Simulation summary

We ran r²SCAN on HSE06 geometries on As on N's site next to interstitial F in wurtzite GaN in P63mc (charge 0, spin 1/2, about Cs symmetry, nucleus: Ga with 3 N at 1.93 to 1.94 Å and 1 As at 2.30 Å, 2.3 Å from the atom with the most spin, mean of 2 alike) (remark: this charge is never the stable one; the isotropic part lacks core polarization; in a test radical the isotropic part was over 25% off the all-electron value) and found that its ⁶⁹Ga isotropic hyperfine coupling is -13.1 MHz and its b(⁶⁹Ga) (axial hf term, A∥ = a + 2b) is 2.36 MHz.